* h-BN (P63/mmc), interstitial Cr, in the growth that favours it most, with chemical potentials relative to the elements of 0 eV for Cr: r²SCAN+rVV10 with HSE06 band edges (remark: a lower state may be missing; an unsure finite-size correction; not checked against measurements) formation energy with Fermi level at valence band top (charge +3) -0.42 eV, formation energy with Fermi level at valence band top (charge +2) -0.60 eV
* 2H-MoTe2, substitutional germanium impurity at the tellurium site (GeTe), in the growth that favours it most, with chemical potentials relative to the elements of 0 eV for Ge and -0.19 eV for Te: r²SCAN+rVV10 with HSE06 band edges (remark: a lower state may be missing; the defect may not keep this charge in a larger cell; not checked against measurements) formation energy with Fermi level at valence band top (charge -2) 3.67 eV
* 2H-MoS2 (P63/mmc), Na on Mo's site, in the growth that favours it most, with chemical potentials relative to the elements of -1.89 eV for Na and -2.72 eV for Mo: r²SCAN+rVV10 with HSE06 band edges (remark: a lower state may be missing; not checked against measurements) formation energy with Fermi level at valence band top (charge -2) 5.91 eV
* sinoite (Si2ON2), substitutional nickel impurity at the silicon site (NiSi), in the growth that favours it most, with chemical potentials relative to the elements of -0.02 eV for Ni and -1.69 eV for Si: r²SCAN with HSE06 band edges (remark: a lower state may be missing; the defect may not keep this charge in a larger cell; not checked against measurements) formation energy with Fermi level at valence band top (charge +2) 5.38 eV
* diamond-cubic Ge (Fd-3m), Cl on Ge's site, in the growth that favours it most, with chemical potentials relative to the elements of -1.37 eV for Cl and 0 eV for Ge: r²SCAN with HSE06 band edges (remark: an unsure finite-size correction; not converged with the cell's size; not checked against measurements) formation energy with Fermi level at valence band top (charge -1) 4.01 eV
* 4H-SiC (P63mc), Cr on C's site, on the 2a site with 4 Si neighbours at a mean 1.89 Å, in the growth that favours it most, with chemical potentials relative to the elements of -0.15 eV for Cr and -0.27 eV for C: r²SCAN with HSE06 band edges (remark: the defect may not keep this charge in a larger cell; an unsure finite-size correction; not checked against measurements) formation energy with Fermi level at valence band top (charge +4) 3.77 eV
* rocksalt MgO, substitutional carbon impurity at the oxygen site (CO), in the growth that favours it most, with chemical potentials relative to the elements of 0 eV for C and -5.95 eV for O: r²SCAN with HSE06 band edges (remark: not checked against measurements) formation energy with Fermi level at valence band top (charge +2) 0.53 eV, formation energy with Fermi level at valence band top (charge +1) 1.48 eV, formation energy with Fermi level at valence band top (charge 0) 4.11 eV, formation energy with Fermi level at valence band top (charge -1) 8.00 eV, formation energy with Fermi level at valence band top (charge -2) 13.12 eV, formation energy with Fermi level in mid gap 4.11 eV
* zinc-blende ZnSe (F-43m), interstitial N, in the growth that favours it most, with chemical potentials relative to the elements of -1.03 eV for N: r²SCAN with HSE06 band edges (remark: a lower state may be missing; not checked against measurements) formation energy with Fermi level at valence band top (charge +1) 4.08 eV, formation energy with Fermi level at valence band top (charge 0) 4.78 eV, formation energy with Fermi level at valence band top (charge -1) 6.62 eV, formation energy with Fermi level at valence band top (charge -2) 9.49 eV, formation energy with Fermi level in mid gap 4.78 eV
* diamond cubic Si (Fd-3m), manganese on a lattice site (MnSi), in the growth that favours it most, with chemical potentials relative to the elements of -0.83 eV for Mn and 0 eV for Si: r²SCAN with HSE06 band edges (remark: not checked against measurements) formation energy with Fermi level at valence band top (charge +1) 2.48 eV, formation energy with Fermi level at valence band top (charge 0) 2.78 eV, formation energy with Fermi level at valence band top (charge -1) 3.61 eV, formation energy with Fermi level at valence band top (charge -2) 5.15 eV, formation energy with Fermi level in mid gap 2.78 eV
* ZB InP, iron in an interstitial position (Fe(i)), in the growth that favours it most, with chemical potentials relative to the elements of -0.25 eV for Fe: r²SCAN+rVV10 with HSE06 band edges (remark: a lower state may be missing; not checked against measurements) formation energy with Fermi level at valence band top (charge +3) 0.86 eV, formation energy with Fermi level at valence band top (charge +2) 0.84 eV, formation energy with Fermi level at valence band top (charge +1) 1.40 eV, formation energy with Fermi level in mid gap 2.10 eV
* In3AlAs4 (P-43m), nitrogen in an interstitial position (N(i)), an ordered alloy, in the growth that favours it most, with chemical potentials relative to the elements of -2.13 eV for N: r²SCAN+rVV10 with HSE06 band edges (remark: a lower state may be missing; not converged with the cell's size; not checked against measurements) formation energy with Fermi level at valence band top (charge +2) 4.49 eV
* B-Nb2O5 (C2/c), interstitial Ta, in the growth that favours it most, with chemical potentials relative to the elements of -2.84 eV for Ta: r²SCAN with HSE06 band edges (remark: a lower state may be missing; an unsure finite-size correction; the guest may have taken a host atom's site; not checked against measurements) formation energy with Fermi level at valence band top (charge +5) -15.48 eV, formation energy with Fermi level in mid gap -5.33 eV